First-principles data

Rb₂NaMnI₆ (rubidium sodium manganese iodide) (space group No. 166) | r²SCAN+U+rVV10 | nearest neighbours (Mn–I) 2.82 Å | nearest neighbours (Na–I) 3.04 Å | nearest neighbours (Rb–I) 4.04 Å
YSi (space group P21/m) | r2SCAN | mean Bader basin volume (Y) 16.8 Å³ | mean Bader basin volume (Si) 26.6 Å³
AsC₃Ti₄ (space group No. 194) | r2SCAN | field gradient Vzz (As) -11.9 ×10²¹ V/m² | field gradient's asymmetry (As) 0.00 | quadrupole coupling size (As) 89.7 MHz | highest NQR line (As) 44.9 MHz
intermetallic Y₂RhSn (space group No. 11) | r2SCAN | permittivity at 633 nm (ε1) -3.6 | permittivity at 633 nm (ε2) 17
Sr₂GaTiO₆ (strontium gallium titanium oxide) (space group No. 225) | r2SCAN | mean Bader charge (Sr) 1.63 e | mean Bader charge (Ga) 2.03 e | mean Bader charge (Ti) 2.33 e | mean Bader charge (O) -1.27 e
Hf₂NbGe (hafnium niobium germanide) (space group No. 123) | r2SCAN | electrons per atom (filled shells, Hf 5d) 3.0 | band centre from the Fermi level (filled shells, Hf 5d) -1.80 eV | electrons per atom (filled shells, Nb 4d) 4.3 | band centre from the Fermi level (filled shells, Nb 4d) -1.36 eV | electrons per atom (filled shells, Ge 4s) 1.3 | band centre from the Fermi level (filled shells, Ge 4s) -9.03 eV
intermetallic Pd₄Au₅Ga (space group No. 12) | r2SCAN | unscreened plasma energy of free electrons 5.65 eV | least unscreened plasma energy over polarisations 5.21 eV | plasmonic quality −ε1/ε2 at 633 nm 0.50 | sunlight absorbed by an opaque piece 34 % | daylight through a 10 nm film 29 % | width of hyperbolic range 0.00 eV
Fr₃PtH₅ (francium platinum hydride) (space group No. 127) | r²SCAN+rVV10 shifted to the HSE06 gap | onset of direct absorption at 1 per μm 3.51 eV | theoretical onset above band gap 0.89 eV | onset of direct absorption at 10 per μm 3.92 eV | direct absorption at 589 nm 0.00 per μm | efficiency of an ideal solar cell 0.5 μm thick by direct absorption 1.3 %